low-density amorphous InGaZnO4 (5.24 g/cm³), O atom (bonded to 2 Ga and 1 Zn; 3.14 Å from the defect) at interstitial H (charge +1; as a hydroxyl; nearest metals In at 2.6 Å, In at 2.6 Å, In at 2.9 Å, Ga at 3.1 Å and In at 3.1 Å) by r2SCAN (remark: not checked against measurements; a learned potential made the glass; without the cell's charged background, about 0.2 eV higher per unit of positive charge; with the core hole its sign may differ) → initial-state O 1s core-level shift (CLS) from the mean O binding energy in the defect-free film -0.40 eV, initial-state O 1s core-level binding energy shift relative to the same atom in the defect-free structure 0.03 eV
cubic Al (Fm-3m), [111] tensile test at a constant confining pressure of 4 GPa, other stresses relaxed, stress and strain measured from the hydrostatically compressed state by r2SCAN → lateral strain ε_lat normal to the plane containing the load axis and [1-10] at 15% longitudinal tensile strain -2.6 %
β-Si3N4(0001) with 6.0 OH and 6.0 NH per nm², (1-ethyl-1,4-cyclohexadiene)(ethylbenzene)ruthenium adsorbed, 1.50 nm² cell by transition-state theory on r2SCAN+rVV10 (remark: not checked against measurements; the slab has a lower form) → activation energy for molecular desorption from the Arrhenius equation at 250 °C 0.78 eV, log10 of the desorption prefactor of the molecularly adsorbed species in s⁻¹ at 250 °C 18.4, log10 k_des (k_des in s⁻¹) for desorption of the intact molecule at 150 °C 9.1, log10 k_des (k_des in s⁻¹) for desorption of the intact molecule at 250 °C 10.9, log10 k_des (k_des in s⁻¹) for desorption of the intact molecule at 350 °C 12.0, log10 k_des (k_des in s⁻¹) for desorption of the intact molecule at 450 °C 12.9
gaseous Cu(O2CH), name: (formato)copper by B2GP-PLYP-D3(BJ)//ωB97X-D3(BJ) (remark: not checked against measurements) → vertical electron affinity (VEA) 0.89 eV, adiabatic EA (anion rearranges during geometry optimization) 1.22 eV, E(neutral) − E(anion) at the rearranged anion geometry 1.61 eV
interstitial H in a non-crystalline In-Ga-Zn mixed oxide (In:Ga:Zn = 4:1:1 by moles of metal), q = -1, d(H–In) = 1.86, 2.16, 2.45 Å, shortest d(H–O) = 2.40 Å by r2SCAN (remark: a learned potential made the glass; this method's wavenumbers just missed their lab check) → ω_max of H (harmonic) 1273 cm⁻¹, q_Bader(H) -0.45 e
reaction Ni(acac)2* → Ni(CH3C(O)CC(CH3)O)(acac)* + H* on Al/Ni-terminated NiAl(110) precovered with 12.2 Al per nm², 1.64 nm² cell, acac: acetylacetonate by harmonic transition-state theory on RPBE//rev-vdW-DF2 (remark: may be too fast, as any rise to the separated fragments isn't counted) → log10 of the reaction probability per gas-surface collision at 300 °C -19.1
hydroxylated monoclinic HfO2(-111), with 2.3 terminal OH and 2.3 bridging OH per nm², reaction O-H* + Si(OEt)4 → O-Si(OEt)3* + EtOH (first ligand exchange), 1.31 nm² cell by r2SCAN+rVV10 → transition-state interatomic distance of the H–O bond made in the reaction 1.15 Å, transition-state interatomic distance of the Si–O bond made in the reaction 1.78 Å, TS bond length of the O–H bond that is cleaved 1.29 Å, TS bond length of the Si–O bond that is cleaved 2.02 Å, lower limit of the transition-state imaginary frequency 352 cm⁻¹
SiO2 in non-crystalline form, reaction Si-O + H2O → Si-OH + H-O of one molecule with one Si-O bond, attack on the Si of an SiO4 unit at one 1.61 Å bond chosen for a low saddle point, leaving O shared by 2 Si with a bridging angle of 132° by PBE0-D3(BJ) on r2SCAN+rVV10 geometries (remark: a learned potential made the glass) → calculated supercell bandgap at the Γ point prior to insertion of the molecule 8.30 eV, calculated Eg (supercell, Γ, pre-reaction complex) 7.52 eV, calculated band gap Eg of the simulation cell (Γ point, product) 8.20 eV